Calculated properties

compound	functional	positron bulk lifetime τb [ps]
kesterite Cu2ZnSnS4	r2SCAN, with the LDA for the positron	202